We ran HSE06 ΔSCF on r2SCAN+rVV10 geometries on a C atom (in a molecule with no bond to the surface; bonded to 2 O and C) of intact adsorbed acetic acid on α-cristobalite SiO2(101) with 2.4 OSiMe3 and 2.4 OH per nm² (coverage 0.61 per nm²) (remark: its lab check passed, but had no case like this; one of several forms of this termination; at best metastable, as a reacted form is lower; less sure, as electrons probably drifted into a level that the hole pulls down) and found that its C 1s BE (vs. E_vac of the adsorbate-free surface, one-point calibration to experiment) is 294.47 eV.